DFT results

tetragonal Zn<sub>4</sub>BeS<sub>5</sub> (I-4m2)
functional: HSE06, of the electrons alone, at long wavelengths
birefringence Δn: 0.012
optical refractive index: 2.259